{"formula": "trigonal Ca2Al2S5", "sg": "P-3m1, trigonal", "case": "keeping the Ca2Al2Se5 lattice", "xc": "HLE16", "effective mass of electrons [m₀]": 0.40}
{"formula": "monoclinic C8H4N2S2", "sg": "P21/c, monoclinic", "xc": "r2SCAN+rVV10", "remark": "doubtful", "effective mass of electrons [m₀]": 6.17}
{"formula": "C7H4I2Se", "sg": "P21/m", "xc": "PBEsol+D3(BJ)", "remark": "doubtful", "effective mass of electrons [m₀]": 1.96}
{"formula": "tetragonal Nb9AsO25", "sg": "P4/n, tetragonal", "case": "-3% uniaxial deformation along [110]", "xc": "PBEsol", "remark": "doubtful", "effective mass of electrons [m₀]": 0.91}